Computed values

Crystal; Functional; Transition-state Al–F bond length for the bond being broken [Å]; Imaginary frequency of the transition state (magnitude, rigid slab) [cm⁻¹]; net charge on the adsorbate at the saddle point (Bader partitioning) [e]; Zero-point vibrational energy correction to the forward reaction barrier [eV]
surface dissociation step AlF₂* + * → AlF* + F* on Al/Ru-terminated RuAl(110); rev-vdW-DF2; 2.72; 104; 0.10; -0.02